According to DFT-HSE06, the complex formed by C substituting for O and W substituting for Hf in monoclinic HfO$_{2}$ [P2$_{1}$/c] (global-minimum configuration found for each charge state) (remark: its two charges lie on unlike sites or axes; not checked against measurements) has an acceptor level (0/−) above E$_{v}$ of 4.20 eV, a d(E$_{T}$ − E$_{V}$)/dp, 0/-1 level of 21 meV/GPa and a pressure coefficient of the (0/-1) transition level relative to the conduction band, as depth below the CBM of -21 meV/GPa.

According to HISS, N at an interstitial site in ordered Hf$_{0.5}$Zr$_{0.5}$O$_{2}$ [Pc] (N↑ − N↓ equivalent to 1 μB at q = +4 and 0 μB at q = +3, higher-lying local minimum at q = +4) (remark: one charge is never the lowest (negative U); the host itself traps this carrier about as well; this method missed its lab check) has a transition level (4+/3+) above E$_{v}$ of 0.68 eV and a transition level (4+/3+) below E$_{c}$ of 5.82 eV.

According to DD-RSH-CAM, Ca on Si's site in ZrSiO4 [I41/amd] has a transition level (3+/+) above E$_{v}$ of 2.11 eV and a transition level (3+/+) below E$_{c}$ of 5.89 eV.

At the DFT-HSE06 level, Be on Si's site next to vanadium (V, which isn't a vacancy) on Si's site in 4H-SiC [P63mc] (in its lowest form at each charge) (remark: not checked against measurements) shows an acceptor level (0/−) above E$_{v}$ of 0.63 eV, a d(E$_{T}$ − E$_{V}$)/dp, 0/-1 level of -3 meV/GPa and a pressure coefficient of the (0/-1) transition level relative to the conduction band, as depth below the CBM of 6 meV/GPa.

At the HSEsol level, the complex formed by Zn substituting for Al and Zn substituting for Al in alpha-Al$_{2}$O$_{3}$ [R$\bar{3}$c] (global-minimum configuration found for each charge state) (remark: its two charges lie on unlike sites or axes; not checked against measurements) shows an acceptor level (0/−) above E$_{v}$ of 0.99 eV, a d(E$_{T}$ − E$_{V}$)/dp, 0/-1 level of 2 meV/GPa and a pressure coefficient of the (0/-1) transition level relative to the conduction band, as depth below the CBM of 48 meV/GPa.

At the DD-r2SCAN level, Pb substituting for Zn in sphalerite ZnSe (global-minimum configuration found for each charge state) (remark: not checked against measurements) shows a donor level (+/0) above E$_{v}$ of 1.04 eV, a d(E$_{T}$ − E$_{V}$)/dp, +1/0 level of 13 meV/GPa and a pressure coefficient of the (+1/0) transition level relative to the conduction band, as depth below the CBM of 57 meV/GPa.

At the DD-RSH-CAM level, N substituting for O in hafnon (HfSiO$_{4}$) (remark: this method missed its lab check) shows a transition level (4+/0) above E$_{v}$ of 2.60 eV, a transition level (4+/0) below E$_{c}$ of 6.29 eV, an acceptor level (0/−) above E$_{v}$ of 3.80 eV and an acceptor level (0/−) below E$_{c}$ of 5.09 eV.

At the DFT-r2SCAN level, Sr substituting for Zr in m-ZrO$_{2}$ (net magnetization 1 μB (q = +1), 0 μB (q = 0)) (remark: the same atoms are lower as another defect; this method missed its lab check) shows a donor level (+/0) above E$_{v}$ of 0.15 eV and a donor level (+/0) below E$_{c}$ of 4.00 eV.

At the DD-RSH-CAM level, In substituting for Ge in orthorhombic GeSe (remark: may be too deep; a charge may not be stable; a less sure level; this method missed its lab check) shows a donor level (+/0) above E$_{v}$ of 0.34 eV.

At the DD-RSH-CAM + a hydrogenic model with r2SCAN's band mass level, Na at an interstitial site in Bi$_{3}$SbTe$_{6}$ [R$\bar{3}$m] (ordered alloy) (remark: a lower state may be missing; spin-orbit coupling matters here, and is left out; this method missed its lab check) shows a donor level (+/0) above E$_{v}$ of 0.56 eV and a donor level (+/0) below E$_{c}$ of 0.00 eV.

According to DD-RSH-CAM, Gd substituting for Al in MgAl$_{2}$O$_{4}$ spinel (remark: the host's gap may be too wide; the carriers may be the host's own; 4f levels left out) has a donor level (+/0) above E$_{v}$ of 1.53 eV, a donor level (+/0) below E$_{c}$ of 7.71 eV, an acceptor level (0/−) above E$_{v}$ of 8.67 eV and an acceptor level (0/−) below E$_{c}$ of 0.56 eV.

At the HISS level, a substitutional Cd impurity in C [Fd$\bar{3}$m] (net magnetization 2 μB (q = 0), 1 μB (q = -1)) (remark: this method missed its lab check) shows an acceptor level (0/−) above E$_{v}$ of 2.85 eV and an acceptor level (0/−) below E$_{c}$ of 3.17 eV.

According to G0W0 from r2SCAN + r2SCAN relaxation energies, Re substituting for Y in trigonal YOF (remark: spin-orbit coupling matters here, and is left out; less sure for a partly filled d or f shell; a charge may not be stable; an unsure finite-size correction; the carriers may be the host's own; the host's gap may be too narrow; not converged with the cell's size; not checked against measurements) has a transition level (3−/4−) above E$_{v}$ of 6.95 eV.

At the DFT-HSE06 level, As substituting for Zn in B4 ZnO (net magnetization 1 μB (q = +2), 0 μB (q = +1)) (remark: one charge is never the lowest (negative U)) shows a double donor level (2+/+) above E$_{v}$ of 1.24 eV and a double donor level (2+/+) below E$_{c}$ of 1.31 eV.

At the DFT-HSE06 level, Re substituting for In in c-In$_{2}$O$_{3}$ (In site with O coordination number 6 and average bond distance 2.19 Å, supercell moment 0 μB for charge +4, 1 μB for charge +3) shows a transition level (4+/3+) above E$_{v}$ of 0.69 eV and a transition level (4+/3+) below E$_{c}$ of 1.92 eV.

At the DFT-HSE06 level, a Ge vacancy in α-quartz GeO$_{2}$ [P3$_{1}$21] (N↑ − N↓ equivalent to 0 μB at q = -2 and 1 μB at q = -3, higher-lying local minimum at q = -2) (remark: one charge is never the lowest (negative U); an unsure charge correction) shows a triple acceptor level (2−/3−) above E$_{v}$ of 4.89 eV and a triple acceptor level (2−/3−) below E$_{c}$ of 0.69 eV.

At the DD-r2SCAN level, the complex formed by a substitutional S impurity and a single vacancy in diamond cubic Si (global-minimum configuration found for each charge state) (remark: the spin is unsure) shows a donor level (+/0) above E$_{v}$ of 0.58 eV, a d(E$_{T}$ − E$_{V}$)/dp, +1/0 level of -47 meV/GPa and a pressure coefficient of the (+1/0) transition level relative to the conduction band, as depth below the CBM of 30 meV/GPa.

According to DFT-HSE06, interstitial Ni in MgZn3Se4 [P-43m] (an ordered alloy) (remark: a lower state may be missing; less sure for a partly filled d or f shell; the host's gap may be too narrow; this method missed its lab check) has a donor level (+/0) above E$_{v}$ of 2.12 eV and a donor level (+/0) below E$_{c}$ of 0.52 eV.